formula & symmetry & case & theory & remark & result \\
\hline
tetragonal Be2 Ca1 Ge2 & P4/nmm, #129 & - & r²SCAN & - & magnetic moment per atom 0.0 μB per atom \\
DyPdIn5 & P4/mmm & - & r²SCAN & - & shear modulus 29 GPa; Young's modulus E 76 GPa \\
triclinic ordered Ga1.5Al0.5O3 & P-1, #2 & interstitial zinc & the study of a defect (r2SCAN, against HSE06's band edges, with one trapped carrier's self-interaction removed) & - & defect formation energy at mid-gap under the most favorable growth conditions 2.02 eV; interstitial formation energy at mid-gap (elemental reference) 1.64 eV \\
tetragonal O1 Pr1 Sb1 Zn1 & P4/nmm, #129 & - & HSE & 4f moments left out & magnetic moment per atom 0.0 μB per atom \\
Zn3Al2Se6 & C2 & - & a calculation of effective masses (r2SCAN on HSE06's structure, without spin-orbit coupling) & - & splitting between the top two valence bands at the VBM 0.05 eV \\
ScGa15As12P4 & R3m & - & r2SCANh & - & formation energy -0.5 eV/atom \\
triclinic Cu1 O6 Y3 & P-1, #2 & temperature: 300 & PET-OMAD, anharmonic (SCPH), on a structure that the potential relaxed and DFT didn't & - & lattice anharmonicity σ at 300 K (SCPH with a machine-learned force field, zero-point effects omitted) 0.21 \\
orthorhombic Gd3 Nb1 O7 & Cmcm, #63 & (011) face & r2SCAN+rVV10 & the crystal distorts in a learned potential & semi-local DFT electron affinity (EA) 3.06 eV; semilocal ionisation potential IP = E_vac − E_V 6.26 eV \\
TaCuGa2 & I4/mmm & (103) surface & r²SCAN & - & work function φ 4.2 eV \\
tetragonal As1 Ca1 K1 & P4/nmm, #129 & - & r²SCAN & - & calculated density 2.56 g/cm³; energy above the lowest-energy combination of other phases -70 meV atom⁻¹; cohesive energy per atom 2.97 eV/atom \\
hexagonal Hf1 Mg2 N6 Ta3 & P6_3/mcm, #193 & - & r²SCAN & - & formation energy -1.5 eV/atom \\
CaMg2Cu2 & Cmmm & - & r²SCAN & - & formation energy -0.1 eV/atom \\
monoclinic Ba2 O8 Ru3 & C2/m, #12 & (100) face & r²SCAN & - & H2O adsorption energy at a metal or metalloid cation site -1.02 eV; CO adsorption energy at a metal or metalloid cation site -0.33 eV; cation-site adsorption energy of CO relative to that of H2O 0.69 eV \\
trigonal Ba2 O8 P2 Zn1 & P-3m1, #164 & - & r²SCAN & - & calculated bandgap 5.2 eV \\
orthorhombic B4 Ta1 Y1 & Pbam, #55 & - & r²SCAN & - & calculated density 7.92 g/cm³; energy above the lowest-energy combination of other phases 97 meV atom⁻¹; cohesive energy per atom 6.83 eV/atom; density of states at the Fermi level 0.13 per eV per atom \\
monoclinic Ge1 Pt3 & C2/m, #12 & - & r²SCAN & - & calculated density 17.77 g/cm³; energy above the lowest-energy combination of other phases 3 meV atom⁻¹; cohesive energy per atom 5.55 eV/atom; density of states at the Fermi level 0.18 per eV per atom \\